Simulation summary

r2SCAN gives a pair made of fluorine on the nitrogen site and boron on the gallium site in GaN a relative energy of the most stable configuration found at 3.23 Å separation (q = +2, closest pair set to zero) of 1.19 eV, a relative energy of the most stable configuration found at 3.73 Å separation (q = +2, closest pair set to zero) of 1.12 eV, a relative energy of the most stable configuration found at 3.74 Å separation (q = +2, closest pair set to zero) of 1.10 eV and a relative energy of the most stable configuration found at 4.54 Å separation (q = +2, closest pair set to zero) of 1.07 eV. HSE06 on a learned potential's paths gives V(Zn) migration in BiZn2O6P in Pnma (ion charge: 2, path: the easiest) an E_mig of 1.13 eV. r2SCAN predicts that a neutral iridium-site vacancy in IrIn6O12 in R-3 (Ir-rich) has an E_form of 7.72 eV. HSE06 predicts that a (1 0 1)-oriented surface of SnIn2ZnAs4 in I-42m (top layer half a plane of Zn, then As, from the bulk band edges) has an ionization energy of 5.14 eV. r²SCAN with HSE06 band edges predicts that an arsenic-on-phosphorus antisite defect in Sn2Be2As3P in C2 (in the growth that favours it most) has an energy of defect formation with the Fermi level at the gap centre of -0.03 eV. r2SCAN predicts that the (11-20) surface of HoPdIn in P-62m (ending in 2 In over 3 Pd and, on the other side, ending in In over 2 Ho) has an average surface formation energy of 1.32 J/m^2 and an average tensile surface stress (τ_11 + τ_22)/2 of 1.0 N/m. r2SCAN predicts that the (100) surface of YPtSi in Pnma (ending in half a plane of Y over Si, Pt, Pt, Si and 2 Y) has a specific surface energy of 1.67 J/m^2. r²SCAN+rVV10 with HSE06 band edges predicts that arsenic on the phosphorus site in AgP15 in P-1 (site 2i at 0.37 0.55 0.63, in the growth that favours it most) has an energy of defect formation with the Fermi level at the gap centre of 0.03 eV.